First-principles data

crystal	symmetry	system	functional	remark	result
Pd2CuAg5 intermetallic	P4/mmm	(112) face	DFT (r2SCAN)	on (112), nearest to Pd	r2SCAN E_act for H2_ads dissociation 0.28 eV; r2SCAN saddle-point energy for H2 dissociation -0.04 eV; E_FS(H2 dissociation, adjacent fragments, r²SCAN) -0.34 eV
Lu3CSb	Pm-3m	(100) face	DFT (r2SCAN)	on the Lu2C side of (100), nearest to Lu	r2SCAN E_act for H2_ads dissociation 0.32 eV; DFT-r2SCAN reaction barrier for H2 dissociation starting from the free molecule and clean surface 0.09 eV; E_FS(H2 dissociation, adjacent fragments, r²SCAN) -1.48 eV; r2SCAN saddle-point energy for H2 dissociation 0.09 eV
Fe2AlSi3	P4/nmm	(001) surface	DFT (r2SCAN)	on (001), nearest to Al	r2SCAN E_act for H2_ads dissociation 0.13 eV; r2SCAN saddle-point energy for H2 dissociation -0.14 eV